First-principles data

single Al adatom at a B-type step on Al(111) with Zn in every other edge site
functional: transition-state theory on PBEsol with r2SCAN+rVV10's prefactor
remark: the same calculation in r2SCAN+rVV10 missed its lab check on barriers; the adatom is metastable, as it's lower once it enters or rearranges the surface; the added element's arrangement is assumed; the prefactor is assumed, and may be tenfold off
exchange rate per path for step descent at 25 °C: 1.2e+09 s⁻¹
exchange rate per path for step descent at 100 °C: 6e+09 s⁻¹
exchange rate per path for step descent at 250 °C: 3.7e+10 s⁻¹
exchange rate per path for step descent at 400 °C: 1e+11 s⁻¹

Rh/Rh(111), single adatom at an A-type step with alternating Rh and Sn edge atoms
functional: transition-state theory on RPBE with PBEsol's prefactor
remark: the same calculation in r2SCAN+rVV10 missed its lab check on barriers; the added element's arrangement is assumed; the prefactor is assumed, and may be tenfold off
exchange rate per path for step descent at 25 °C: 4e+09 s⁻¹
exchange rate per path for step descent at 100 °C: 1.6e+10 s⁻¹
exchange rate per path for step descent at 250 °C: 7.9e+10 s⁻¹
exchange rate per path for step descent at 400 °C: 1.9e+11 s⁻¹

a single Sn adatom at a close-packed step of Pt(100)
functional: transition-state theory on RPBE with r2SCAN+rVV10's prefactor
remark: the same calculation in r2SCAN+rVV10 missed its lab check on barriers; the prefactor is assumed, and may be tenfold off
exchange rate per path for step descent at 25 °C: 0.0016 s⁻¹
exchange rate per path for step descent at 100 °C: 1.9 s⁻¹
exchange rate per path for step descent at 250 °C: 5600 s⁻¹
exchange rate per path for step descent at 400 °C: 480000 s⁻¹

a single Rh adatom at a B step (with a triangular microfacet) of Ag(111)
functional: transition-state theory on r2SCAN+rVV10
remark: this method missed its lab check on barriers; the adatom is metastable, as it's lower once it enters or rearranges the surface; the prefactor is assumed, and may be tenfold off; only a scale, as the barrier is under 3 kT
exchange rate per path for step descent at 25 °C: 1.7e+12 s⁻¹
exchange rate per path for step descent at 100 °C: 1.7e+12 s⁻¹
exchange rate per path for step descent at 250 °C: 1.8e+12 s⁻¹
exchange rate per path for step descent at 400 °C: 1.9e+12 s⁻¹